Calculated properties

Calculations on orthorhombic CrSe (space group Cccm, orthorhombic) with r2SCAN+rVV10 yield a net moment of 2.0 μB/atom.

Calculations on 2H-BaNiO3 with r2SCAN+U yield a net moment of 0.0 μB/atom.

Calculations on tetragonal CaPaP2 (space group I4_1/amd, tetragonal) with r2SCAN yield a net moment of 0.0 μB/atom.

Calculations on CaMn2P2 (space group P-3m1) with r2SCAN yield a net moment of 0.0 μB/atom.

Calculations on orthorhombic K6HfTi2O9 (space group Amm2, orthorhombic) with r2SCAN yield a net moment of 0.0 μB/atom.

With r2SCAN+rVV10, we obtain for hexagonal ordered Ba0.5Sr0.5As (space group P6_3/mmc, hexagonal) a net moment of 0.0 μB/atom.

With r2SCAN, we obtain for La2NiPdI (space group Cm) a net moment of 0.0 μB/atom.

Calculations on trigonal Sc3ZrIn2N2 (space group P3m1, trigonal) with r2SCAN yield a net moment of 0.0 μB/atom.

With r2SCAN+rVV10, we obtain for orthorhombic Tl2PdBr3F (space group Amm2, orthorhombic) a net moment of 0.0 μB/atom.

With r2SCAN, we obtain for monoclinic AgZnNb3O9 (space group Cc, monoclinic) a net moment of 0.0 μB/atom.

With r2SCAN, we obtain for rhombohedral CdGaAsS (space group R3m, rhombohedral) a net moment of 0.0 μB/atom.

Calculations on hexagonal RbSnBi (space group P-6m2, hexagonal) with r2SCAN+rVV10 yield a net moment of 0.0 μB/atom.